Simulation summary

PBEsol run on copper in Fm-3m, no. 225, ordered alloy with selenium at a site fraction x = 1/16 on the copper sublattice, neutral Cu15Se cell, space group Im-3m finished: mean lattice constant a (of the host's cell) = 3.608 Å